Calculated properties

Calculations on CO2 (C2, monoclinic) with mTASK (remark: doubtful) yield an effective mass of electrons of 1.71 m_e.
With LDA, we obtain for Tl2SeI4 (I4/mmm, tetragonal) an effective mass of electrons of 0.46 m_e.
Calculations on Cu2SiSeTe2 (Cmc21, orthorhombic) with SCAN yield an effective mass of electrons of 0.42 m_e.
With vdW-DF-cx, we obtain for CaTlI3 (P21/m, monoclinic) an effective mass of electrons of 0.67 m_e.
With HSE06+D3, we obtain for AsSeCl (C2/m, monoclinic) an effective mass of electrons of 0.57 m_e.
With PBEsol, we obtain for AlYO3 (C2/m) an effective mass of electrons of 0.43 m_e.
Calculations on Cs2Se3 (Cmc21, orthorhombic) with PBEsol yield an effective mass of electrons of 0.49 m_e.
With MVS, we obtain for BeNaAgSiSe4 (I-4) an effective mass of electrons of 0.24 m_e.
With r²SCAN, we obtain for Ca4MgTe4S (Immm, orthorhombic) (remark: doubtful) an effective mass of electrons of 0.41 m_e.
Calculations on LiCuAlGaSe4 (I-4, tetragonal) with PBEsol yield an effective mass of electrons of 0.15 m_e.
With OFR2, we obtain for KRbAsOF5 (Imm2, orthorhombic) an effective mass of electrons of 0.82 m_e.
Calculations on LiH2N (C2/c, monoclinic) with LDA yield an effective mass of electrons of 0.53 m_e.
With SCAN, we obtain for AgZnGaTe3 (Cm, monoclinic) (remark: doubtful: the gap is so narrow that the bands may be inverted) an effective mass of electrons of 0.05 m_e.
Calculations on Y2CuS2Te2O14 (P-1) with r²SCAN (remark: doubtful) yield an effective mass of electrons of 4.50 m_e.
With WC, we obtain for MgCd2HgTe4 (R3m, rhombohedral) an effective mass of electrons of 0.05 m_e.
Calculations on MgCd2ZnTe3S (Cm, monoclinic) with SCAN+rVV10 yield an effective mass of electrons of 0.13 m_e.
Calculations on PbGe4SeSTe3 (Cm, monoclinic) with PBEsol (remark: doubtful) yield an effective mass of electrons of 0.21 m_e.
With HISS, we obtain for RbKCd2As2 (P-3m1) an effective mass of electrons of 0.06 m_e.
With r2SCAN+rVV10, we obtain for a sheet of Hf3TiS4Se4 (Cm, monoclinic) (N = 2 layers) an effective mass of electrons of 0.52 m_e.
With HSE06, we obtain for MgHgGa2Al2S6Se2 (P1, triclinic) an effective mass of electrons of 0.23 m_e.
Calculations on HgZnS2 (Cm) with GAM yield an effective mass of electrons of 0.13 m_e.
With r²SCAN, we obtain for CuCdHgAlS4 (I-4, tetragonal) an effective mass of electrons of 0.16 m_e.
Calculations on BaSrHfS4 (Cmmm, orthorhombic) with r2SCAN+SOC (remark: doubtful) yield an effective mass of electrons of 0.27 m_e.
Calculations on InAlTe3 (P21/c, monoclinic) with PBEsol yield an effective mass of electrons of 0.62 m_e.